Computed values

adsorbed H2O2 on bare Ta(110), coverage 0.81 per nm², reacted: split into 2 × OH (on Ta), 1 O-O bond opened by RPBE => shortest bond from adsorbate O to surface Ta 2.23 Å